gas-phase dissociative ionization e⁻ + Cu(dmap)2 → Cu(dmap) + dmap⁺ (rearranged) + 2 e⁻, dmap: 1-dimethylamino-2-propoxo | ωB97M-V//ωB97X-D3(BJ) (remark: not checked against measurements) | thermochemical threshold E<sub>th</sub>(0 K): 8.47 eV